First-principles data

According to HSEsol, Sn2Ge7Si2 in P42/ncm has a mean atomic volume of 24.0 Å^3/atom. According to r2SCAN+U, MnTiV4O14 in P-1 has a mean atomic volume of 15.9 Å^3/atom.